r2SCAN-D4/SMD//B3LYP-D4 run on aqueous Si–Cl bond breaking by H2O with HF as promoter in SiH(SiH3)2–Cl (cluster model for Si following halogen-based etching), associative pathway, 3 additional explicit waters, etchant concentration 1 mol/L (remark: this method missed its lab check) finished: Gibbs energy of the reactant complex relative to the separated reactants (25 °C) = 32.7 kJ/mol, Gibbs energy of the intermediate relative to the separated reactants (adduct, 25 °C) = 32.3 kJ/mol, Gibbs energy of the second transition state relative to the separated reactants (Si-Cl breaks and 3 H transfers, 25 °C) = 26.5 kJ/mol, Gibbs energy of the product complex relative to the separated reactants (25 °C) = 8.9 kJ/mol